DFT results

Ge(100)-(2×1), with one Br on each dimer atom, etch step (*Ge)2GeBr2 + HBr(g) → (*Ge)GeBr3 + *GeH (HBr breaking the Ge-Ge back bond; once the site has reacted with 1 HBr), 1.28 nm² cell by transition-state theory on HSE06-D3(BJ)//r2SCAN+rVV10 (remark: r2SCAN+rVV10 missed its lab check on barriers; a higher saddle may lie on the way; includes the strain of a crowded layer) => log10 of the reaction rate per free site in s⁻¹ from the gas phase at 1 Torr and 25 °C -21.1, log10 of the reaction rate per free site in s⁻¹ from the gas phase at 1 Torr and 250 °C -10.9, log10 of the reaction rate per free site in s⁻¹ from the gas phase at 1 Torr and 600 °C -5.4, log10 of the rate constant in s⁻¹ for passage from the adsorbed state through the TS at 25 °C -16.2, log10 of the rate constant in s⁻¹ for passage from the adsorbed state through the TS at 250 °C -4.3, log10 of the rate constant in s⁻¹ for passage from the adsorbed state through the TS at 600 °C 2.0
silanol-terminated SiO₂(101) in the α-cristobalite structure, αOH = 4.9 OH/nm² (single silanols only), reaction O-VO(OiPr)2* + H → O-VO(OiPr)(OCMe2)* + H2 (hydrogen abstraction by a radical; following O-H* + VO(OiPr)3 → O-VO(OiPr)2* + iPrOH; the grafted V is bonded to one O of the surface), lateral cell area of 1.63 nm² by transition-state theory on ωB97M-V//r2SCAN+rVV10 (remark: not checked against measurements) => log10 of the reaction rate per free site in s⁻¹ from the gas at 1 Torr and 100 °C 2.9, log10 of the reaction rate per free site in s⁻¹ from the gas at 1 Torr and 200 °C 3.4, log10 of the reaction rate per free site in s⁻¹ from the gas at 1 Torr and 300 °C 3.8, log10 of the reaction rate per free site in s⁻¹ from the gas at 1 Torr and 400 °C 4.1